Calculated properties

## (100)-oriented Zr2PdAl2 surface in P4/mbm, 16.2 Å thick layer
HSE06 results
work function φ: 3.41 eV

## KTlCl2 in R-3m, neutral Tl vacancy, 28-atom cell, from the pure elements
LDA results
remark: doubtful: it includes the strain energy of another functional's geometry
defect formation enthalpy ΔHf: 2.49 eV

## Sr3Bi2 in P-3m1, (11-20) surface, 5.6 Å film
HSEsol results
VBM depth below vacuum: 3.49 eV

## Cs2GeSe4 in C2/m, rubidium at the cesium position (site 2 of 2), 1-in-12 replacement
HSE06 results
calculated largest spacing between adjacent energy levels near the Fermi level: 2.672 eV
calculated energy gap between occupied and unoccupied states: 2.672 eV

## iron trialuminide (FeAl3) in P4_2/mnm, osmium at the iron position, 1-in-8 replacement
r2SCAN results
ΔE_sub: -0.85 eV

## dicadmium stannate (Cd2SnO4) in Pbam, lead at the tin position, 1-in-4 replacement
r2SCAN results
ΔE_sub: 2.64 eV

## Zr2VMo2Ir in Cmcm
PBEsol results
atomic volume: 16.9 Å³ per atom

## Cd2Zn4SeTe5 in P3m1, neutral Cd vacancy (site 1 of 2), 36-atom cell
r2SCAN results
average outward displacement of the defect's nearest neighbors: -0.302 Å
largest atomic shift in the host crystal: 0.336 Å

## H3OBr in R3m, sheet, 1 layer
r2SCAN+rVV10 results
remark: doubtful
VBM depth below vacuum: 8.10 eV

## YWB4 in Pbam
HSE06 results
calculated largest spacing between adjacent energy levels near the Fermi level: 0.467 eV
calculated energy gap between occupied and unoccupied states: 0.467 eV

## Pd19PtAl8 in C2
HISS results
density of states N(E) averaged over approximately EF ± 0.4 eV: 0.241 states/eV per atom

## Ti6Pb2O in P-3m1, tin at the lead position, 1-in-6 replacement
r2SCAN results
lattice parameter a: 5.966 Å
unit-cell edge length c: 4.802 Å
average distance from the dopant site to its 12 nearest neighbors: 2.957 Å
relative change in volume per atom: -0.520 %

## SrAgSi in P6_3/mmc, barium at the strontium position, 1-in-8 replacement
MS-PBEl results
remark: doubtful: it includes the strain energy of another functional's geometry
ΔE_sub: 0.13 eV

## WInO4 in P21/c, (001) surface, 10.6 Å film
HSE12s+SOC results
CBM depth below vacuum: 4.52 eV

## CdZn2HgSTe3 in Amm2
r2SCAN results
electron effective mass: 0.10 m₀

## dinickel orthosilicate (Ni2SiO4) in Fd-3m, zirconium at the nickel position, 1-in-16 replacement
PBEsol+DMFT results
maximum PM-phase persistent d-shell moment: 1.894 μB
maximum equal-time d-shell moment: 1.926 μB

## Y8SiAs4S3 in R-3m, germanium at the arsenic position (site 1 of 2), 1-in-8 replacement
r2SCAN results
ΔE_sub: 1.52 eV

## monoclinic tungsten diphosphide, silicon at the phosphorus position (8-fold site), 1-in-24 replacement
r2SCAN results
ΔE_sub: 0.19 eV

## CsNbP2O8 in C2/m, fluorine at the oxygen position (site 1 of 3), 1-in-24 replacement
SOGGA results
calculated largest spacing between adjacent energy levels near the Fermi level: 2.765 eV
calculated energy gap between occupied and unoccupied states: 0.000 eV

## Ti3PdAl2 in Cmmm
r2SCAN results
lattice parameter a: 3.815 Å
unit cell dimension b: 11.84 Å
unit-cell edge length c: 4.175 Å
ρ: 5.356 g/cm^3
mean distance to the closest neighbouring atom: 2.706 Å
shortest interatomic distance d_min: 2.688 Å

## Se2S in P2_1, neutral sulfur-on-selenium antisite defect (site 1 of 2), S-rich case, periodic cell with 48 atoms
r2SCAN+D4+SOC results
remark: doubtful: it includes the strain energy of another functional's geometry
defect formation enthalpy ΔHf: -0.07 eV

## (001)-oriented Pt8In surface in I4/mmm, 7.9 Å thick layer
r2SCAN results
density of states N(E) averaged over approximately EF ± 0.2 eV: 0.984 states/eV per atom

## AlGa3Se4TeS in Pm
r2SCAN results
electron effective mass: 0.41 m₀

## (100)-oriented Ni3Ge surface in I4/mmm, 9.0 Å thick layer
r2SCAN results
surface formation energy: 2.03 J/m2